{"compound": "intermetallic CoMn", "space_group": "R-3m", "system": "+3.6% shear strain between [11-20] and [0001]", "method": "PBEsol", "density of electronic states g(E) within roughly 0.2 eV on either side of the Fermi level [states/eV per atom]": 1.680, "⟨v_F⟩ [10⁵ m/s]": 3.181}
{"compound": "CdGeI6", "system": "free-standing 2D crystal, +0.8% biaxial strain in its plane", "method": "PBE+rVV10L", "ionization energy [eV]": 6.09}
{"compound": "cassiterite (tin dioxide)", "system": "+2% biaxial strain in the (001) plane", "expt.": "unstrained SnO2 (rutile, P42/mnm): band gap = 3.5 eV", "method": "GW (G₀W₀@PBEsol)", "computed bandgap [eV]": 2.16}
{"compound": "SiPb", "space_group": "P63/mmc", "method": "LDA (VWN)", "remark": "doubtful: it includes the strain energy of another functional's geometry", "relative energy E_rel (reference: I-4m2 structure) [meV atom⁻¹]": 26.62}
{"compound": "L12 Fe3Ga", "expt.": "Fe3Ga (Fm-3m): ordered moment = 2.18 μB (for Fe, 298 K, site D)", "method": "PBE", "density of electronic states g(E) within roughly 0.2 eV on either side of the Fermi level [states/eV per atom]": 0.496, "⟨v_F⟩ [10⁵ m/s]": 2.709, "spin polarization near E_F [%]": -14.45, "maximum local spin moment [Bohr magnetons]": 2.355}
{"compound": "zinc-blende FeN", "space_group": "F-43m", "system": "+2.4% biaxial strain in the (001) plane", "method": "PBEsol", "density [g/cm³]": 6.237, "mean nearest-neighbour (NN) spacing [Å]": 1.822, "distance from iron to the closest atom in its first coordination shell [Å]": 1.822, "longest Fe–X distance (X = first-shell neighbor) [Å]": 1.822, "strain along the (001) plane normal [%]": -3.370}
{"compound": "NbW3S8", "space_group": "Pmm2", "system": "at 8 GPa", "method": "PBE+D3(BJ)", "volume per atom [Å³/atom]": 16.0}
{"compound": "hafnium palladium silicide (HfPdSi2)", "space_group": "Pmc21", "method": "PET-OMat-S (machine-learned potential)", "formation energy [eV atom⁻¹]": -0.48}
{"compound": "ordered W0.25Mo0.75S2", "space_group": "P-6m2", "system": "+1.5% uniaxial strain along [11-20]", "method": "PBE+D3(BJ)", "unit-cell edge length a [Å]": 3.153, "c-axis lattice parameter [Å]": 24.11, "density [g/cm³]": 5.772, "mean nearest-neighbour (NN) spacing [Å]": 2.397, "distance from molybdenum to the closest atom in its first coordination shell [Å]": 2.395, "longest Mo–X distance (X = first-shell neighbor) [Å]": 2.408}
{"compound": "mercury thiogallate", "space_group": "Fmm2", "expt.": "HgGa2S4 (defect chalcopyrite, I-4): band gap = 2.84 eV (298 K)", "method": "HSE06@PBE", "computed bandgap [eV]": 2.38}
{"compound": "PtPdTeSe3", "space_group": "Pc", "system": "+1% biaxial strain in the (001) plane", "method": "rev-vdW-DF2", "longest Te–X distance (X = first-shell neighbor) [Å]": 2.630, "strain along the (001) plane normal [%]": -0.390}
{"compound": "intermetallic Li2ZnAl", "space_group": "Fm-3m", "method": "PBEsol", "remark": "doubtful", "⟨v_F⟩ [10⁵ m/s]": 11.88}
{"compound": "L12 trinickel silicide", "system": "+3.6% biaxial strain in the (111) plane", "method": "PBEsol", "remark": "doubtful", "density of electronic states g(E) within roughly 0.2 eV on either side of the Fermi level [states/eV per atom]": 0.481}
{"compound": "GaAlNP", "space_group": "R3m", "system": "at 5 GPa", "method": "r2SCAN", "lowest zone-center optical phonon frequency (negative if imaginary) [1/cm]": 127.7}
{"compound": "intermetallic MoFeNi", "space_group": "P3m1", "method": "PET-OMat-S (machine-learned potential)", "lowest zone-center optical phonon frequency (negative if imaginary) [1/cm]": 76.45}
{"compound": "lead aluminum zirconium oxide (PbAl2ZrO6)", "space_group": "Imm2", "method": "PBEsol", "hole eff. mass (directional harmonic avg.) [m₀]": 1.208}